Computed values

Within LDA, the (110) surface of LaYAgAl [P4mm] (10.1 Å film) is found to have a calculated bandgap energy of 0.00 eV.
the Cs-Rb-Ni-Bi compound Cs3RbNi2Bi4 [#38] was studied in r2SCAN, where its volume equals 38.8 Å³ per atom.
The (10-10) face of Ba-Rh compound Ba2Rh [#164] (15.4 Å thin film) was studied in r2SCAN, where its D(E) averaged from about 0.2 eV below to about 0.2 eV above EF equals 0.707 states/eV per atom.
Within PBEsol+DMFT, a neutral barium vacancy defect (Vac_Ba) in barium iron phosphide (BaFeP) [#129] (24-atom simulation cell) is found to have a largest long-lived d-shell local moment in the paramagnetic state of 0.257 μ_B and a largest instantaneous d-electron local moment of 1.709 μ_B.